rev-vdW-DF2 predicts that SiH3SiH2SiH2 on Si-terminated C54 TiSi2(111) with preadsorbed CH3CH(CH3)O (4.4 nm⁻²) (surface cell area 1.36 nm²) (remark: the surface itself rearranges; the layer rearranges into a higher form than its reference, and a lower one may exist; the layer has a lower arrangement that the search missed; the search may have missed a lower arrangement of the layer) has a nearest-neighbor distance from adsorbate Si to surface Si of 2.39 angstrom, a longest Si-H bond length in the adsorbate of 1.50 angstrom and a longest intra-adsorbate Si-Si bond length of 2.38 angstrom.
rev-vdW-DF2 predicts that SiH2I adsorbed on Ru/Si-terminated CsCl-type RuSi(110) precovered with 14.4 Si per nm² (0.97 nm² cell) (remark: the surface itself rearranges) has a nearest-neighbor distance from adsorbate Si to surface Si of 2.35 angstrom, a d(Si–H) in the adsorbate of 1.50 angstrom and a d(Si–I) in the adsorbate of 2.49 angstrom.
rev-vdW-DF2 gives SiH3 adsorbed on Si-terminated NbSi2(10-12) precovered with 13.7 Si per nm² (1.53 nm² cell) (remark: the layer has a lower arrangement that the search missed) a nearest-neighbor distance from adsorbate Si to surface Si of 2.35 angstrom and a longest Si-H bond length in the adsorbate of 1.50 angstrom.
rev-vdW-DF2 predicts that SiCl2 adsorbed on Co/Si-terminated CoSi(100) precovered with 16.2 Si per nm² (1.17 nm² cell) (remark: the surface itself rearranges; the layer rearranges into a lower form than its reference; the layer is metastable) has a nearest-neighbor distance from adsorbate Si to surface Si of 2.36 angstrom and a d(Cl–Si) in the adsorbate of 2.08 angstrom.
rev-vdW-DF2 predicts that SiI adsorbed on Si-terminated HfSi(210) (axes b < c < a) (remark: some starts fell apart, so it may be short-lived) has a nearest-neighbor distance from adsorbate Si to surface Si of 2.38 angstrom, a minimum adsorbate–surface Si–Hf distance of 2.70 angstrom, a minimum adsorbate–surface I–Hf distance of 2.88 angstrom and a d(Si–I) in the adsorbate of 2.70 angstrom.
rev-vdW-DF2 gives SiHI2 adsorbed on Si-terminated IrSi(011) (axes b < a < c) carrying 8.3 preadsorbed I per nm² (surface cell area 1.57 nm²) (remark: the layer rearranges into a higher form than its reference, and a lower one may exist; an adsorbed state may be short-lived) a nearest-neighbor distance from adsorbate Si to surface Si of 2.54 angstrom, a longest I-Si bond length in the adsorbate of 2.55 angstrom and a d(Si–H) in the adsorbate of 1.49 angstrom.